Calculated properties

β-Mg2Si(111) deposited on rhombohedral GeSb2Te4(0001)
functional: r2SCAN+rVV10 with HSE06 band edges
VBO (Mg2Si relative to GeSb2Te4): 0.348 eV
CBO (Mg2Si relative to GeSb2Te4): 0.658 eV

hexagonal SrPd5(11-21) deposited on D8m V5Si3(101)
functional: r2SCAN+rVV10
work of separation per unit area: 4.20 J/m²
shortest distance across the interface: 2.29 Å
contact potential difference Φ(SrPd5) − Φ(V5Si3): 0.120 eV

cubic ZnSe(110) deposited on cubic Mg2Ge(111)
functional: r2SCAN+rVV10
work of separation per unit area: 0.620 J/m²
shortest distance across the interface: 2.52 Å
potential step due to the interface dipole: 1.61 eV

cubic K2O(110) deposited on orthorhombic InOF(011)
functional: r2SCAN+rVV10 with HSE06 band edges
VBO (K2O relative to InOF): 2.67 eV
CBO (K2O relative to InOF): 2.74 eV

I4/mmm WSi2(001) on I-42d CuAlS2(101)
functional: r2SCAN+rVV10
remark: this method failed a lab check: work of separation
work of separation per unit area: 1.47 J/m²

2D heterostructure MoSSe/Mo0.5W0.5S2
functional: HSE06 with r2SCAN's spin-orbit shift
calculated Eg(Mo0.5W0.5S2): 2.05 eV
calculated Eg(MoSSe): 1.94 eV

(130)-oriented ZnBaOS surface (space group Cmcm, #63)
functional: DFT-r2SCAN
surface energy γ: 0.58 J/m²

CsCl-type NdCd(100) deposited on cubic TaN(100)
functional: r2SCAN+rVV10
work of separation per unit area: 2.18 J/m²
shortest distance across the interface: 2.41 Å
contact potential difference Φ(NdCd) − Φ(TaN): -0.240 eV

MoPt on an a-Al2O3 substrate
functional: r2SCAN with HSE06 band edges
remark: a learned potential made the glass; doubtful
Schottky barrier height for holes: 3.72 eV

Fm-3m Ag(110) on Fm-3m ZrO2(110)
functional: r2SCAN+rVV10
shortest distance across the interface: 2.37 Å
potential step due to the interface dipole: 0.942 eV

hexagonal InGaO3(10-12) deposited on tetragonal SnO2(110)
functional: r2SCAN+rVV10 with HSE06 band edges
VBO (InGaO3 relative to SnO2): 0.272 eV
CBO (InGaO3 relative to SnO2): 0.716 eV

tetragonal MnF2(100) deposited on perovskite SrBiO3(010)
functional: r2SCAN+rVV10 with HSE06 band edges
VBO (MnF2 relative to SrBiO3): -1.11 eV
CBO (MnF2 relative to SrBiO3): 2.61 eV

tetragonal CdZnTe2(100) [zincblende (110)] deposited on cubic HfPdSn(110)
functional: r2SCAN+rVV10
work of separation per unit area: 1.89 J/m²
shortest distance across the interface: 2.62 Å
potential step due to the interface dipole: -0.267 eV

cubic HfN(100) deposited on cubic GeTe(100)
functional: r2SCAN+rVV10
shortest distance across the interface: 2.93 Å
potential step due to the interface dipole: -2.03 eV

Au(111) on HfSiO4(100)
functional: r2SCAN+rVV10
remark: this method failed a lab check: a work of adhesion's change between two substrates
interface separation energy: 0.620 J/m²
interfacial work of adhesion (bounded above by 2γ of the metal): 0.618 J/m²
contact angle: 120 °

hexagonal Co(0001) deposited on CaCu5-type YCo5(0001)
functional: r2SCAN+rVV10
work of separation per unit area: 4.80 J/m²
shortest distance across the interface: 2.41 Å
contact potential difference Φ(Co) − Φ(YCo5): 0.585 eV